DFT results

Ru$_{2}$LaSrSi$_{2}$ (P4mm)
functional: r2SCAN+SOC
DOS within ~0.2 eV of E$_{F}$: 0.628 states/eV per atom

Sc3Zn4Si4 (Immm)
functional: PET-OMat-S (machine-learned potential)
compression modulus: 89 GPa

Te2Se (P-3m1)
functional: RPA@r2SCAN
formation enthalpy: 0.1 eV per atom

PtRh$_{2}$Y$_{3}$ (P4/mmm)
functional: MS-PBEl
formation enthalpy: -1.0 eV per atom

PdPtIr$_{2}$ (P4/mmm)
functional: DFT (PBEsol)
volume: 14 A^3/atom

FeNb$_{2}$Ta$_{3}$ (Cmmm), ferromagnetic
functional: DFT (PBEsol)
v$_{L}$ (polycrystal): 4.609 km s⁻¹
shear sound speed (polycrystalline): 2.065 km s⁻¹
elastic-constant Debye temperature T$_{D}$: 273.5 K

RuCr$_{3}$Mn$_{2}$Ta$_{2}$ (Pmmm)
functional: DFT-LDA
remark: doubtful: it includes the strain energy of another functional's geometry
formation enthalpy: 0.1 eV per atom

Zr$_{3}$CaSr$_{2}$O$_{9}$ (Pm)
functional: DFT (PBEsol)
calculated energy gap: 3.8 eV

C$_{26}$H$_{12}$F$_{6}$P$_{2}$S$_{4}$ (P$\bar{1}$)
functional: PET-MAD-S 1.6+D3(BJ) (machine-learned potential)
compression modulus: 11 GPa

UNa$_{2}$Br$_{6}$ (Fm$\bar{3}$m)
functional: HSE06 hybrid DFT
magnetic moment: 0.2 μB per atom

Al$_{2}$Zn$_{3}$Se$_{6}$ (R3)
functional: PBEsol0
calculated energy gap: 3.3 eV

Cu$_{6}$Co$_{3}$TiZr$_{2}$ (Cmcm)
functional: DFT (PBEsol)
formation enthalpy: -0.2 eV per atom

Zr3HfO8 (Pmm2), +1.5% shear strain between [100] and [010]
functional: DFT (PBEsol)
static k value: 52

Ti2MoCo6Ni3 (R3m)
functional: DFT (PBEsol)
compression modulus: 248 GPa

AlRhPtRu (F$\bar{4}$3m)
functional: WC
remark: doubtful: the average over energy may be far from the value at the Fermi level itself, and can even change the other way
DOS within ~0.2 eV of E$_{F}$: 1.438 states/eV per atom

FeMgLiO$_{3}$ (Imm2)
functional: r2SCAN meta-GGA
electron effective mass: 3.25 m_0

hexagonal triuranium octoxide, initial space group P$\bar{6}$2m
functional: DFT (PBEsol)
largest local spin magnetic moment μ$_{spin}$: 0.565 μ_B
energy relative to the Cmmm phase: -2.97 meV/atom

Si$_{6}$C$_{5}$Sn (P3m1), pressure: 0.5 GPa
functional: v2-sregTM
DOS within ~0.4 eV of E$_{F}$: 0.238 states/eV per atom

MnPb$_{4}$Se$_{2}$Te$_{3}$ (I4mm), -1.2% equibiaxial strain in (001)
functional: HSE06 hybrid DFT
remark: not the ground state
volume: 30 A^3/atom

Ba2Ag2ZnO2S2 (I4/mmm)
functional: DFT (PBEsol)
hole effective mass m$_{h}$* harmonically averaged over directions: 0.738 m_0
VRH shear modulus G: 39.74 GPa
aggregate Young's modulus Y (VRH): 101.7 GPa
elastic modulus C$_{11}$: 138.9 GPa
elastic modulus C$_{12}$: 75.51 GPa

Zn$_{2}$LaSrSi$_{2}$ (P$\bar{3}$m1), +1.5% equibiaxial strain in (0001)
functional: r2SCAN meta-GGA
length of lattice vector a: 4.298 Å
cell parameter along the c axis: 8.869 Å
crystallographic density D$_{x}$: 4.838 g/cc
mean nearest-neighbour (NN) spacing: 2.759 Å
minimum first-shell distance around Zn: 2.482 Å
distance from zinc to the furthest atom in its first coordination sphere: 2.482 Å

Fe$_{4}$ReV (F$\bar{4}$3m), ε$_{biax}$ = +2% in the (001) plane, all other strains zero
functional: DFT (PBEsol)
mean nearest-neighbour (NN) spacing: 2.434 Å
minimum first-shell distance around Re: 2.696 Å
distance from rhenium to the furthest atom in its first coordination sphere: 2.840 Å

Pd$_{9}$Co$_{2}$Mn (P4/mmm), lattice fixed to that of MnCo$_{2}$Ni$_{9}$
functional: HSE03
DOS within ~0.4 eV of E$_{F}$: 0.433 states/eV per atom
degree of spin polarisation around E$_{F}$: -37.37 %
largest local spin magnetic moment μ$_{spin}$: 4.050 μ_B

ZnGa2Po4 (Ama2)
functional: HSE06 hybrid DFT
calculated energy gap: 0.2 eV

W$_{3}$Ta$_{2}$ (R$\bar{3}$m)
functional: HSE06 hybrid DFT
DOS within ~0.2 eV of E$_{F}$: 0.468 states/eV per atom

Na3InCl6 (R3), at 4 GPa
functional: DD-r2SCANH
calculated energy gap: 7.4 eV

Pb3YTe4 (Cmmm)
functional: HSEsol
calculated energy gap: 0.0 eV

Ni$_{2}$Co$_{2}$Fe (R3m)
functional: MACE-MPA-0 (machine-learned potential)
remark: without LO-TO splitting
highest Γ-point phonon frequency: 247 cm⁻¹

Pb$_{2}$HfBaO$_{6}$ (F$\bar{4}$3m)
functional: r2SCAN meta-GGA
remark: doubtful
hole effective mass m$_{h}$* harmonically averaged over directions: 1.789 m_0

rock-salt tantalum carbide, uniaxially strained by +1.6% along [110], zero transverse strain
functional: BLYP
calculated energy gap: 0.0 eV

Pt$_{4}$Zr$_{3}$As$_{4}$ (I$\bar{4}$2m), lattice fixed to that of Zr$_{3}$Pt$_{4}$Sb$_{4}$
functional: HISS
electron effective mass: 0.20 m_0

PbAlNb$_{6}$ (Pm$\bar{3}$)
functional: mBEEF
DOS within ~0.2 eV of E$_{F}$: 1.336 states/eV per atom